r²SCAN+rVV10 run on ordered GaTe0.125Se0.5S0.375 [P3m1], Pb_Ga defect (site 1 of 8), 1 in 24 (remark: doubtful) finished: theoretical widest gap near the Fermi level = 0.706 eV
DFT-PBEsol run on RbKMgCl4 [I4mm], Sb_Mg defect, 1 in 5 finished: theoretical widest gap near the Fermi level = 2.122 eV, theoretical gap between filled and empty levels = 0.752 eV
AM05 run on B8N3P4As [Pmm2] finished: theoretical widest gap near the Fermi level = 0.382 eV, theoretical gap between filled and empty levels = 0.382 eV
DSH run on orthorhombic BeSiN2 [Pna21], Rh substituting for Si, 1 in 8 (remark: doubtful) finished: theoretical widest gap near the Fermi level = 2.971 eV